First-principles data

1. superlattice of alternating rutile TiO2 and GeO2 layers in the (101) orientation, 1 and 3 cation planes in turn, stress-free, space group P21/c, the ideal rutile cell's axes, single domain at 0 K and fixed strain: DFT-PBEsol (remark: the same calculation in r2SCAN+rVV10 missed its lab check; undoped rutile TiO2 comes out much too soft) permittivity between fields of ±1 MV/cm (normal to the layers) 22.3, polarization induced by 1 MV/cm (normal to the layers) 1.89 μC/cm², energy density stored at 1 MV/cm (normal to the layers) 0.93 J/cm³
2. Ruddlesden-Popper Ca4Ti3O10, (001) film at +2% biaxial strain, space group Pc, the ideal Ruddlesden-Popper cell's axes a ≤ b, single domain at 0 K and fixed strain: r2SCAN+rVV10 with PBEsol's Born charges and ε∞ (remark: this method missed its lab check; the Ruddlesden-Popper cell can't hold tilts that may lower it; the cell is polar, so this may be a frozen ferroelectric's response) permittivity between fields of ±1 MV/cm (normal to the film) 29.3, polarization induced by 1 MV/cm (normal to the film, in the stiffer sense) 2.50 μC/cm², energy density stored at 1 MV/cm (normal to the film, in the stiffer sense) 1.25 J/cm³
3. anatase TiO2/HfO2 (001) superlattice, 5 and 1 cation planes in turn, stress-free, space group C2221, the ideal anatase cell's axes a ≤ b, single domain at 0 K and fixed strain: DFT (LDA) (remark: the same calculation in r2SCAN+rVV10 missed its lab check; functionals disagree on whether it's polar) permittivity between fields of ±1 MV/cm (normal to the layers) 21.5, polarization induced by 1 MV/cm (normal to the layers) 1.82 μC/cm², energy density stored at 1 MV/cm (normal to the layers) 0.91 J/cm³
4. anatase TiO2/ZrO2 (100) superlattice, 2 and 2 cation planes in turn, stress-free, space group Pc, the ideal anatase cell's axes, single domain at 0 K and fixed strain: DFT (LDA) (remark: the same calculation in r2SCAN+rVV10 missed its lab check; its symmetry isn't settled) permittivity between fields of ±1 MV/cm (normal to the layers) 25.8, polarization induced by 1 MV/cm (normal to the layers) 2.19 μC/cm², energy density stored at 1 MV/cm (normal to the layers) 1.09 J/cm³